compound, space group, system, functional, remark, result
B-Ta2O5, C2/c, "Br on O's site, on the 4e site with 2 Ta neighbours at a mean 1.91 Å", HSE, -, nearest-neighbor Br-O distance (charge state +7) 1.71 Å; bromine displacement from the lattice site in the +7 charge state 2.20 Å
interstitial H near the interface of ZrO₂/SiO₂ on Si(001), -, "1.4 Å into amorphous ZrO₂ from interface 3 (the second SiO₂/ZrO₂ interface), bonded to 1 O at charge +1 and to 2 Zr at charge -1", TASK, one site in one model; not converged with the cell's size; the same calculation in HSE06 missed its lab check, thermodynamic charge-state transition energy (+1/-1) from the top of the silicon valence band 0.26 eV
elementary step SiH₂Cl₂(ads) → SiHCl₂(ads) + H(ads) on Ni-terminated δ-Ni₂Si(100) (cell axes b < a < c) at Ni precoverage of 22.9 nm⁻², -, in-plane cell area 1.05 nm², RPBE//rev-vdW-DF2, an adsorbed state may be short-lived; it may split as it lands; the saddle is mainly another motion than the bond's breaking, energy barrier for the surface reaction from the adsorbed initial state 0.11 eV
cleavage of the Ti–O bond of the titanium silicate cluster model TiF₃-OSi(OH)₃ by HF₂⁻ in water, -, "microsolvated by 3 extra waters, 1 mol/L etchant, metal binds the entering ligand first", LC-ωPBE-D3(BJ)/SMD//B3LYP-D4, "this method missed its lab check; includes the metal's uptake of water; the metal may hold too few waters; forms with a further bridge, which can be much lower, were left out", "free energy of the pre-reaction complex with respect to the isolated reactants at 25 °C -44.8 kJ/mol; ΔG_TS1 referenced to the separate reactants (Ti–F bond making and H transfer, T = 25 °C) -10.7 kJ/mol; G(first intermediate) − G(separated reactants) at 25 °C (intermediate with the bond intact and a new non-water group on the metal) -60.7 kJ/mol; relative free energy of TS2 at 25 °C (Ti-F bond formation, separated reactants taken as zero) -30.7 kJ/mol; Gibbs free energy change at 25 °C from the separated reactants to the second intermediate, with the bond intact and a new non-water ligand on the metal center -55.8 kJ/mol; ΔG of INT3 vs. separated reactants (bond intact, new ligand other than H2O on the metal, 25 °C) -76.0 kJ/mol"
aluminum nitride (AlN), -, "(Be(Al)–V(N)) defect complex, charge +2, atom: Be with 3 N at 1.69 to 1.70 Å, part of the defect", PBEsol ΔSCF on r2SCAN geometries, "such values missed their lab check, which had only other elements", Be 1s XPS chemical shift vs. Be on the Al site (q = -1) 1.47 eV
Ta((CH₃)₃CNH₂)(NH)* → Ta(NH)* + (CH₃)₃CNH₂* on the N-terminated ε-TaN(101̄1) surface, -, -, rev-vdW-DF2, this method missed its lab check, energy barrier for the surface reaction from the adsorbed initial state 1.22 eV
polar orthorhombic (Pca21) Hf0.5Zr0.5O2 with N on 1.56% of the anion sites and F on 1.56% of the anion sites, -, "stress-free, one quasi-random Hf16Zr16O62NF cell, uniform polarization reversal through the tetragonal structure", HSE06 on r2SCAN+rVV10 geometries, -, calculated band-gap energy (at the transition state) 5.55 eV
nitrided SiO₂ on Si₀.₇₅Ge₀.₂₅(110) with the in-plane lattice constant of Si, -, "N dangling bond (backed by two Si) (charge +1; 0.2 Å into the Si0.75Ge0.25 from the interface; nearest its centre are N at 0.0 Å, Si at 1.7 Å and Si at 1.7 Å) in a stack", PBEsol on HSE06 geometries, atoms' shifts narrowly missed their lab check; one small model of the interface; the defect has rebonded away from its first site, "defect-induced chemical shift of the oxygen 1s binding energy (initial state, one atom, higher-valued of 2 environments at 2.8 Å from the defect centre) 0.59 eV; Si 2p ΔBE due to the defect (initial state, single atom, r = 3.0 Å from the defect centre) 0.28 eV; Si 2p ΔBE due to the defect (initial state, single atom, r = 3.4 Å from the defect centre) 0.45 eV; Si 2p ΔBE due to the defect (initial state, single atom, r = 3.6 Å from the defect centre) 0.47 eV; O 1s ΔBE due to the defect (initial state, single atom, r = 3.6 Å from the defect centre) 0.44 eV; Si 2p ΔBE due to the defect (initial state, single atom, r = 3.7 Å from the defect centre) 0.70 eV"
Si-terminated tetragonal WSi₂(112) with subsurface interstitial F, -, "least strongly bound atom of the F adlayer (4.8 nm⁻², 4 per cell), lowest-energy site at a depth of 2.15 to 4.3 Å, other adatoms remaining on the surface", BEEF-vdW on rescaled rev-vdW-DF2 geometries, "the same calculation in rev-vdW-DF2 missed its lab check on pure metals; metastable, as a structure with a displaced host atom lies lower", energy relative to adsorbed F 6.21 eV
elementary reaction AlCpCl2* → AlCl₂* + (Cp)* at the Al/Ru-terminated (110) face of RuAl, -, -, harmonic transition-state theory on RPBE//rev-vdW-DF2, -, base-10 logarithm of the reactive sticking coefficient at 300 °C 0.0
a-InGaZnO₄ at a low density of 5.24 g/cm³, -, "In atom (neighbours O at 2.05, 2.07, 2.14, 2.16 and 2.20 Å; nearest metal Zn at 3.04 Å; 5.11 Å from the defect) at an O vacancy with one H 2.5 Å away (charge 0; as H on metal; the missing O was bonded to 1 Ga and 2 Zn; the metals nearest to the vacant site are Ga at 1.7 Å, Zn at 1.8 Å, Zn at 2.2 Å, Ga at 3.5 Å and Zn at 3.6 Å)", HSE06 on r2SCAN geometries, a learned potential made the glass; this form is never the stable one in HSE06, s-channel spin population in the atom's projector augmented-wave sphere 0.002 electrons; p component of the local spin magnetization in the PAW sphere 0.002 electrons; l = 2 spin population in the atom's PAW augmentation sphere 0.001 electrons
Si₀.₅Ge₀.₅(100) with coadsorbed OH (on every dimer Si) and H (on every dimer Ge) in an alternating-side pattern along the row, -, "etch step (*GeH)(*Si)2Si(OH) + HF(g) + HF(g) → (*GeH)(*Si)SiF(OH) + *SiH + HF(g) (HF breaking the Si-Si back bond, with a second HF as the proton's relay), reacting Si initially bonded to O (1.66 Å), Si (2.35 Å), Si (2.36 Å) and Ge (2.47 Å), breaking the 2.35 Å bond, cell area 1.22 nm²", r2SCAN+rVV10, not checked against measurements; one random arrangement of the alloy, pre-reaction coadsorption energy of the two molecules (negative values indicate binding) -1.44 eV; relative energy of the separated products (separated reactants = 0) -0.69 eV; net energy change from separated reactants to separated products at the best site located -1.09 eV; relative energy of the adsorbed product state (separated reactants = 0) -1.25 eV
baddeleyite (zirconium oxide), -, "(N(O)–Sc(Zr)) defect complex, charge +1, spin 1/2, on the O site with 3 Zr at a mean 2.09 Å, about C1 symmetry, nucleus: Zr with 7 O at 2.08 to 2.28 Å, 3.14 Å from the atom with the most spin", PBEsol on HSE06 geometries, the isotropic part is numerically unsure by about 3 MHz; the isotropic part lacks core polarization, isotropic ⁹¹Zr HFCC -15.5 MHz
titanium (Ti), "P6₃/mmc, No. 194", "potassium diffusing by the vacancy mechanism, replacing titanium, with a titanium-site vacancy as its partner", r²SCAN, a structure wasn't relaxed in its final electronic state, m_K at the TS 0.04 Bohr magnetons; defect relaxation volume in the saddle-point configuration 7.4 Å³; nearest potassium-titanium distance at the transition state 2.91 Å
SiCl₂F₂ on the Si/Ti-terminated (0001) surface of Ti₅Si₃, -, -, rev-vdW-DF2, this method missed its lab check; the program warned about an electronic state, E_ads (negative if bound) -2.17 eV; formation energy w.r.t. HF(g) + SiH₄(g) + HCl(g) + H₂(g) -6.31 eV
rutile germanium oxide, "P4₂/mnm, No. 136", Pt(Ge), HSE, -, "PL FWHM (300 K, electron capture, initial charge +1) 0.62 eV"
HZO (HfZrO₄), "Pc, No. 7", "(Al(Zr)–W(Hf)) defect complex, spin-3/2 center of approximate C1 symmetry in the -2 charge state, polar o-phase, Hf and Zr ordered on alternate (001) planes", HSE, -, net spin magnetization summed over all Al sites 0.01 electrons; net spin magnetization summed over all Hf sites 0.03 electrons; net spin magnetization summed over all O sites 0.62 electrons; net spin magnetization summed over all W sites 2.21 electrons; net spin magnetization summed over all Zr sites 0.13 electrons
reaction Rh(Me-amd)(CO)2* → Rh(Me-amd)(CO)* + CO* on Rh(111) precovered with 11.4 Al per nm², -, "1.57 nm² cell, Me-amd: N,N'-dimethylacetamidinate", rev-vdW-DF2, "this method missed its lab check on clean surfaces' barriers; the layer has a lower arrangement that the search missed; the barrier may be far too high, as the path may not begin at the reactant's lowest pose; the surface itself rearranges; the search may have missed a lower arrangement of the layer; only an estimate, as no saddle converged; it binds differently on the clean surface", difference in gas-referenced transition-state energy between the covered and clean surfaces (covered − clean) 0.14 eV
non-crystalline Nb₂O₅, -, "reaction Nb-O + HF → Nb-F + H-O of one molecule with one Nb-O bond, one bond selected for low ETS, r = 3.99 Å, CN(attacked Nb) = 6 O, CN(leaving O) = 2 Nb, θ(Nb–O–Nb) = 55° and 167° relative to the bond", PBE0-D3(BJ) on r2SCAN+rVV10 geometries, a learned potential made the glass; the molecule falls apart with no barrier; the attacked bond doesn't fully break, "calculated Eg (supercell, Γ, product state) 4.87 eV"
reaction Ru(EtCp)(dmpd)* → Ru(dmpd)* + (EtCp)* on Ru(0001) precovered with 7.5 CO per nm², -, "1.59 nm² cell, dmpd: 2,4-dimethylpentadienyl", harmonic transition-state theory on optB88-vdW//rev-vdW-DF2, "the same calculation in rev-vdW-DF2 missed its lab check on clean surfaces' barriers; a lower path may have been missed; any barrier to entering the layer is left out; the saddle is mainly another motion than the bond's breaking; may be too fast, as any rise to the separated fragments isn't counted", "log10(reaction probability per collision from the gas) at 300 °C, site blocking by the layer ignored 0.0"
gas-phase dissociative electron attachment e⁻ + GeH3(NHtBu) → GeH3⁻ + NHtBu, -, -, CCSD(T)//ωB97X-D3(BJ), not checked against measurements, 0 K thermochemical threshold energy 1.75 eV
β-phase ZrF₄(100) with a single added ZrF₄ unit, -, "ligand transfer F* + CCl4 → Cl* + CFCl3, which hands Cl to the added Zr atom (originally bonded to 6 F), surface area of 1.54 nm² per cell", r2SCAN+rVV10, -, d(Cl–Zr) of the new bond in the product 2.35 Å
MgZnO₂ (magnesium zinc oxide), "Pmc2₁, No. 26", "Li(Zn), ordered alloy, chemical potentials referenced to the elemental phases", rev-vdW-DF2 with HSE06 band edges, not checked against measurements, defect formation energy at mid-gap 0.44 eV; q minimizing the formation energy E_f(q) at EF = Eg/2 above the VBM -1 e
bare Mo(110), -, "C atom (bonded to 3 H and Si; one of 4 alike) of intact adsorbed SiMe3(NHSiMe3), coverage 0.89 per nm²", RPBE ΔSCF on r2SCAN+rVV10 geometries, "not checked against measurements; the hole is probably overscreened in this small cell; a charge-transfer final state, so the main line may lie higher", "core-level C 1s binding-energy shift (relative to C bonded to 3 H and Si in gaseous SiMe3(NHSiMe3), a mean over 4 such atoms, after adding the adsorbate-free surface's work function) -0.02 eV"
Zn2SnO4 (P4122) with Sb on 25% of the Sn sites (3.1×10²¹ cm⁻³), -, "periodic array of neutral dopants, at the undoped r2SCAN lattice, no spin-orbit coupling", HSE06 on r2SCAN geometries, not checked against measurements, height of the Fermi level above the conduction band bottom in the undoped crystal with the same free-electron density and a uniform neutralising background 2.056 eV
"C2H6 adsorbed on bare TiN(111), ending in Ti", -, "coverage 1.08 per nm², reacted: split into C2H2 (on Ti) and 4 × H (on Ti), 4 C-H bonds opened", r2SCAN+rVV10, this method missed its lab check; the slab's magnetism is unchecked; the slab's magnetism is probably much exaggerated; other products may be lower, "energy of reactive adsorption from the gas phase, negative for exothermic adsorption -5.44 eV"
intermetallic RuTi, "Pm3̄m, No. 221", "rhenium diffusing by the vacancy mechanism, replacing ruthenium, with a ruthenium-site vacancy as its partner", r²SCAN, not checked against measurements; activation energies built on it missed their lab check, "3D migration barrier 4.78 eV; highest saddle-point energy for solute jumps, relative to the most stable solute–vacancy pair 4.78 eV"
*NH₃ + *F → *NH₂ + *HF on Ir(100), -, -, rev-vdW-DF2, -, "breaking N-H bond distance at the TS 1.51 Å; d(H–F) at the transition state for the incipient bond 1.04 Å; ν_imag of the transition state (magnitude, slab frozen) 306 cm-1; net atomic Bader charges summed over the adsorbate in the transition state -0.37 e; ZPE correction to Ea,fwd -0.12 eV"
"aqueous conversion of [Y(C6H4O2)(OH)(H2O)5] (dodecahedral, singlet, ligand bound by 2 phenolic O) to [Y(C6H4O2)(OH)(H2O)3] (octahedral, singlet, ligand bound by 2 phenolic O)", -, "balanced by liquid water; ligand, in any protonation state: catecholate", LC-ωPBE-D3(BJ)/SMD//B3LYP-D4 with no outer waters, not checked against measurements, change in standard Gibbs free energy at 25 °C -7.9 kJ/mol
silicon (Si), -, "(B(Si)–S(Si)) defect complex, spin-polarized, total moment 0 μB at charge state +1 and 1 μB at charge state 0", HISS, this method missed its lab check, transition level ε(0/+) measured from the VBM 1.11 eV; transition level ε(0/+) measured down from the CBM 0.31 eV
additional tungsten atom in the amorphous GeSe matrix, -, "for q = +3, averaged over cells with only the lowest-energy site of each counted", r²SCAN, a learned potential made the glass, QB(W) 1.02 e; total magnetization 1 Bohr magnetons
hexagonal La₂O₃(0001) hydroxylated to 10.0 OH groups per nm², -, "band of the antisymmetric C-H stretch of CH3 bonded to Si (6 modes per cell) at the reacting site after the step O-H* + SiMe3(NMe2) → O-SiMe3* + HNMe2, in-plane cell area of 1.2 nm²", GGA-PBEsol, not checked against measurements; one of several forms of this termination; the product may have lower forms, IR intensity per cell from the dynamic dipole normal to the surface 20 km/mol